Calculated properties

With vdW-DF-C09, we obtain for a free-standing 2D crystal of WMoSTe3 (#26) (thickness of 2 layers) (remark: doubtful) an ionization potential of 4.38 eV.

Calculations on a Pb2ZrTiO6(0 1 0) slab (#38) (12.0 Å thick) with BLYP yield an ionization potential of 5.08 eV.

Calculations on a Sc3InAlN5(0 1 0) slab (#44) (9.0 Å thick) with PBE yield an ionization potential of 4.00 eV.

With rVV10, we obtain for a sheet of AlGa2N3 (Fmm2) (1 layer) an ionization potential of 5.42 eV.